Simulation summary

Q: What does MS0 give for hexagonal SnPt3Ge2 (P6/mmm)?
A: The ΔHf is -0.28 eV atom⁻¹.

Task: estimate the optB88-vdW result for KAu (Cmcm) (remark: doubtful: it includes the strain energy of another functional's geometry).
Answer: ΔHf -0.41 eV atom⁻¹

Q: What does PET-OMat-S (machine-learned potential) give for trigonal Li2Ta2SeS3 (P3m1)?
A: The ΔHf is -1.21 eV atom⁻¹.

Q: What does MS-B86bl give for tetragonal SrMg2InZn (I4mm) (remark: doubtful: it includes the strain energy of another functional's geometry)?
A: The ΔHf is -0.23 eV atom⁻¹.

Task: estimate the WC result for tetragonal Cd3ZnSe4 (I-42m).
Answer: ΔHf -0.59 eV atom⁻¹

Task: estimate the optB88-vdW result for NbRh2 (Cmmm).
Answer: ΔHf -0.51 eV atom⁻¹

Task: estimate the vdW-DF2 result for monoclinic MgGeSb2O8 (C2/m).
Answer: ΔHf -1.66 eV atom⁻¹

Q: What does r²SCAN give for rhombohedral BaRhCu2 (R-3m)?
A: The ΔHf is -0.11 eV atom⁻¹.

Q: What does PBEsol give for Rb2GeF4Br2 (I4/mmm)?
A: The ΔHf is -2.26 eV atom⁻¹.

Task: estimate the r²SCAN+D3(BJ) result for monoclinic Ga2SeSTe (Cc) (remark: doubtful: it includes the strain energy of another functional's geometry).
Answer: ΔHf -0.68 eV atom⁻¹

Task: estimate the r²SCAN result for GaSc4N5 (I-4).
Answer: ΔHf -1.57 eV atom⁻¹

Q: What does r²SCAN give for tetragonal TiHf2CN2 (I4mm)?
A: The ΔHf is -1.65 eV atom⁻¹.

Q: What does rVV10 give for monoclinic Hf2TaWS4Se4 (C2/m)?
A: The ΔHf is -1.02 eV atom⁻¹.

Q: What does HSE06 give for tetragonal HfV2WO10 (P4)?
A: The ΔHf is -2.53 eV atom⁻¹.

Q: What does PBEsol give for orthorhombic SrPtNi (Imma)?
A: The ΔHf is -0.47 eV atom⁻¹.

Q: What does HSE06 give for ZrZnAg (I4mm) (remark: doubtful: it includes the strain energy of another functional's geometry)?
A: The ΔHf is -0.10 eV atom⁻¹.

Task: estimate the HSE06 result for BaTiSe3 (P4mm).
Answer: ΔHf -1.60 eV atom⁻¹

Task: estimate the HSE06 result for rhombohedral Sr4Te3 (R-3m).
Answer: ΔHf -1.63 eV atom⁻¹

Task: estimate the r²SCAN+SOC result for monoclinic Y2PdSn3 (Cm).
Answer: ΔHf -0.74 eV atom⁻¹

Q: What does LDA give for Cd6STe5 (C222) (remark: doubtful: it includes the strain energy of another functional's geometry)?
A: The ΔHf is -0.38 eV atom⁻¹.

Q: What does r²SCAN give for InGa3As3N (Pm)?
A: The ΔHf is -0.34 eV atom⁻¹.

Task: estimate the SevenNet-l3i5 (machine-learned potential) result for monoclinic Mg2Si2PAs3 (C2).
Answer: ΔHf -0.34 eV atom⁻¹

Q: What does HSE06 give for MnNiGa (P63/mmc) (remark: doubtful)?
A: The ΔHf is -0.38 eV atom⁻¹.

Q: What does r²SCAN give for trigonal YbMn2Sb2 (P-3m1) (remark: not the ground state)?
A: The ΔHf is -0.55 eV atom⁻¹.

Task: estimate the LDA result for tetragonal NaGaSnO4 (I-4).
Answer: ΔHf -1.94 eV atom⁻¹

Task: estimate the RPA@r²SCAN result for tetragonal MgCdSe2 (P4/mmm).
Answer: ΔHf -1.06 eV atom⁻¹

Task: estimate the PET-OMat-S (machine-learned potential) result for orthorhombic Ag2GeSTe2 (Cmc2_1).
Answer: ΔHf -0.11 eV atom⁻¹

Task: estimate the LDA result for tetragonal Ag2GaAlS4 (I-4).
Answer: ΔHf -0.71 eV atom⁻¹

Q: What does rVV10 give for tetragonal NiFeSe2 (P-4m2) (remark: not the ground state)?
A: The ΔHf is -0.20 eV atom⁻¹.

Task: estimate the HSE06 result for Cs3LaIn2S6 (Cm) (remark: doubtful: it includes the strain energy of another functional's geometry).
Answer: ΔHf -1.26 eV atom⁻¹

Q: What does PET-MAD-S 1.6+D3(BJ) (machine-learned potential) give for trigonal InGa2Al3Sb6 (P3m1)?
A: The ΔHf is -0.21 eV atom⁻¹.

Task: estimate the PBEsol result for cubic HgInCl (F-43m).
Answer: ΔHf -0.44 eV atom⁻¹